Calculated properties

r²SCAN predicts that Ca3Cu2O5 (space group Immm, orthorhombic) (evaluated at temperature T = 300 K) has a κL along a in a single 100 nm grain of 6.6 W/m·K, a lattice thermal conductivity along the b axis within a single 100 nm grain of 7.1 W/m·K and an intragrain lattice thermal conductivity along c for a grain size of 100 nm of 4.3 W/m·K.

r²SCAN gives PrBS3 (space group Pna21) a largest electro-optic tensor element rij of 4.76 pm/V, a maximum n³r of 74.9 pm/V and a maximum electro-optic figure of merit n³r/ε (ε along the field) of 4.83 pm/V.